We ran PW6B95-D3(BJ)//ωB97X-D3(BJ) on the gas-phase protolysis SnCl3I + HI → SnCl2I2 + HCl and found that its reaction enthalpy ΔHr (298 K) is -24.6 kJ mol⁻¹.
When the band of the bend of OH bonded to Hf and Si (one mode per cell) at the reacting site after the step O-HfI3* + H → O-HfI2* + HI (earlier: HfI4 binds at O-H and loses I as HI) on Q³ α-cristobalite SiO2(101) surface (4.9 SiOH nm⁻²) (computational cell 1.6 nm² in area) is calculated with PBEsol (remark: such values missed their lab check in r2SCAN+rVV10; the product may have lower forms), the harmonic frequency is 1117 cm^-1.
We ran RPBE on r²SCAN geometries on an Pt atom dissolved interstitially in amorphous Ti38B25N37 (largest interstitial voids as initial sites, relaxed, arithmetic mean over sites) (remark: the same calculation in r2SCAN missed its lab check; a learned potential made the glass; other atoms move most in some hops; some hops don't start from their lowest state; single hops understate the barrier to diffusion) and found that its lowest barrier for a single hop is 1.22 eV and its solution energy at the easiest hop's saddle against bulk Pt is 1.80 eV.
When an O atom (bonded to 2 In and 2 Zn; 3.47 Å from the defect) at interstitial H (charge -1; as H on metal; nearest metals In at 1.8 Å, In at 1.9 Å, Zn at 3.0 Å, In at 3.2 Å and Ga at 3.2 Å) in amorphous In-Ga-Zn oxide (In:Ga:Zn = 3:2:1) is calculated with r²SCAN (remark: not checked against measurements; a learned potential made the glass; usually not the lowest form at this charge; includes a lasting rearrangement of the glass; without the cell's charged background, about 0.2 eV higher per unit of positive charge; with the core hole its sign may differ), the initial-state chemical shift of the O 1s binding energy from its mean in the defect-free film is 0.06 eV and the defect-induced initial-state shift in the O 1s binding energy of the same atom is 0.06 eV.
We ran r²SCAN on an Mg atom dissolved interstitially in amorphous CaMgSi2O6 (energetically preferred site of each cell, arithmetic mean over cells) (remark: not checked against measurements; a learned potential made the glass) and found that its (+2/0) thermodynamic transition level above the valence band edge is 3.52 eV.
When a near-interface H-decorated P_C defect in the polar-face SiO2/4H-SiC stack (3.8 Å from the SiO2/4H-SiC(0001) Si-face interface (interface 1), on the 4H-SiC side) is calculated with HSE06 (remark: one site in one model; not checked against measurements), the binding energy of H relative to a free H atom (positive if bound), charge state +1 before and after binding is -0.45 eV.
We ran DD-RSH-CAM on germanium replacing indium in cubic ordered In0.25Al0.75As in P-43m (alloy with an ordered atomic arrangement) (remark: not converged with the cell's size; a lower state may be missing; a charge may not be stable; this method missed its lab check on levels) and found that its emission linewidth at 300 K for hole capture by the 0 charge state is 0.24 eV.
We ran HSE06 on Au on Si's site with added H near the interface of SiO2 on Si0.75Ge0.25(001) strained to Si (within Si0.75Ge0.25, 3.6 Å from interface no. 1) (remark: one site in one model; not checked against measurements) and found that its binding energy of H relative to a free H atom (positive if bound), charge state +1 before and after binding is 1.96 eV, its binding energy of H relative to a free H atom (positive if bound), charge state 0 before and after binding is 1.98 eV, its binding energy of H relative to a free H atom (positive if bound), charge state -1 before and after binding is 1.86 eV, its binding energy of H relative to a free H atom (positive if bound), charge state -2 before and after binding is 2.26 eV, its E_bind(H) (relative to the isolated atom, εF at the VBM of Si0.75Ge0.25, positive if exothermic) is 1.98 eV and its H binding energy relative to the gas-phase atom (positive when bound, EF midway between the VBM and CBM of Si0.75Ge0.25) is 1.86 eV.
When a pair made of a magnesium vacancy and titanium replacing magnesium in magnesium oxide (MgO) (charge -1, spin 1/2, about Cs symmetry, nucleus: Ti with 6 O at 1.95 to 2.17 Å, part of the defect and with the most spin) is calculated with PBEsol on HSE06 geometries, the spin density integrated over the atom's Voronoi cell is 0.855 electrons.
When P on Se's site in zinc-blende ZnSe in F-43m (in its lowest form at each charge) is calculated with HSE06 (remark: not checked against measurements), the change in charged-state formation energy at EF = VBM, q = -1, hydrostatic ΔV/V = -1.5% is -30 meV, the change in charged-state formation energy at EF = VBM, q = -1, hydrostatic ΔV/V = +1.5% is 27 meV, the strain-induced change in formation energy of the defect in charge state -1 with the Fermi level at the valence band maximum, most favourable orientation, (001) biaxial strain of -2% is -92 meV, the strain-induced change in formation energy of the defect in charge state -1 with the Fermi level at the valence band maximum, most favourable orientation, (001) biaxial strain of +2% is -66 meV, the change in defect formation energy at -1% strain under uniaxial stress along [110] for charge state -1, most favorable orientation, Fermi level at the VBM is -53 meV and the change in defect formation energy at +1% strain under uniaxial stress along [110] for charge state -1, most favorable orientation, Fermi level at the VBM is -18 meV.
We ran PBEsol ΔSCF on r²SCAN+rVV10 geometries on a surface Ir atom (bonded to 9 Ir, and to Ir of the adsorbate; 1.2 Å below the adsorbate-free surface's top heavy atom; one of 3 alike) beside intact adsorbed (1,3-cyclohexadiene)(methylcyclopentadienyl)iridium on Ir(111)-(2×2)-O (θ = 1/4, fcc sites) (surface coverage 0.98 nm⁻²) (remark: its lab check passed, but had no case like this; partly dissociated, with a bond stretched by over 18%; a bond of the surface opens) and found that its Ir 4f7/2 core-level binding energy relative to EF (calibrated against one experimental peak) is 60.53 eV and its ΔBE(Ir 4f7/2) vs. the substrate peak is -0.28 eV.
We ran RPBE//r²SCAN+rVV10 on the reaction Ti(NMe2)4 → Ti(NMe2)3* + NMe2* (dissociative adsorption) on bare β-Si3N4(0001) (1.50 nm² cell) (remark: not checked against measurements; other bonds change too) and found that its relative energy of the product (non-interacting reactants taken as zero) is -3.28 eV.
We ran HSE06 on r²SCAN geometries on an O atom (bonded to 1 In, 1 Ga and 1 Zn; 2.11 Å from the defect) at interstitial H (charge +1; as a hydroxyl; nearest metals Ga at 2.5 Å, In at 2.5 Å, Ga at 2.8 Å, Zn at 2.9 Å and In at 2.9 Å) in a-In–Ga–Zn–O with cation ratio In:Ga:Zn = 2:1:3 (remark: such values missed their lab check; a learned potential made the glass) and found that its ¹⁷O C_Q is 4.78 MHz.
We ran HSE06 on a pair made of carbon replacing oxygen and carbon replacing oxygen in ordered Hf0.5Zr0.5O2 in Pc (polar orthorhombic phase, Hf and Zr in alternate (001) planes, charge +1, spin 1/2, on the O site with 2 Hf and 2 Zr at a mean 2.19 Å and the O site with 2 Hf and 2 Zr at a mean 2.19 Å, about C1 symmetry, nucleus: C with 1 C at 1.30 Å, 2 Zr at 2.24 to 2.28 Å and 2 Hf at 2.43 to 2.62 Å, part of the defect and with the most spin) (remark: this charge is never the stable one) and found that its ¹³C hyperfine tensor eigenvalue with the smallest absolute value is -22.7 MHz, its principal ¹³C hyperfine coupling constant of intermediate magnitude is -23.2 MHz, its ¹³C hyperfine principal value Azz (largest in magnitude) is 54.1 MHz and its core contribution to A_iso(¹³C) is -27.9 MHz.
When an In atom (bonded to 6 O; 3.59 Å from the defect) at interstitial H (charge -1; as H on metal; nearest metals Zn at 1.6 Å, In at 1.9 Å, Zn at 2.4 Å, Zn at 3.1 Å and Zn at 3.4 Å) in indium zinc oxide (amorphous, 1 In per 3 Zn) is calculated with r²SCAN (remark: not checked against measurements; a learned potential made the glass; usually not the lowest form at this charge; without the cell's charged background, about 0.2 eV higher per unit of positive charge; with the core hole its sign may differ), the initial-state chemical shift of the In 1s binding energy from its mean in the defect-free film is 0.38 eV and the defect-induced initial-state shift in the In 1s binding energy of the same atom is 0.07 eV.
We ran LAK ΔSCF on r²SCAN geometries on an O atom (neighbours Ga at 1.81 Å (which has 4 O), Ga at 1.92 Å (5 O), In at 2.22 Å (5 O); 3.31 Å from the defect) at an O vacancy holding one H (charge -1; as H on metal; the missing O was bonded to 3 In and 1 Ga; nearest metals Ga at 1.5 Å, In at 2.4 Å, In at 2.4 Å, In at 2.5 Å and Ga at 3.6 Å) in amorphous In-Ga oxide (In:Ga = 1:1) (remark: not checked against measurements; a learned potential made the glass; it may ionize in a larger cell; metals trap two of the electrons, and in HSE06 such forms are almost never as stable as charge +1; without the cell's charged background, about 0.2 eV higher per unit of positive charge) and found that its O 1s core-level shift (CLS) from the mean O binding energy in the pristine film is -0.81 eV.